DFT results

compound & symmetry & system & theory & result \\
\hline
Sc3InN4 & I4/mmm & - & GLLB-SC & calculated lowest direct band-gap energy E$_{dir}$ 2.200 eV \\
AgAl$_4$ & R$\bar{3}$m & -2% uniaxial strain along [11-20] & r²SCAN & calculated energy band gap 0.00 eV \\
C$_3$VZr$_2$ & P$\bar{3}$m1 & - & r²SCAN & ρλ figure of merit for c-axis transport 12.55 10⁻¹⁶ Ω m² \\
LaAgZnGa2 & F222 & - & GGA-PBEsol & V/N 19.7 Å³/atom \\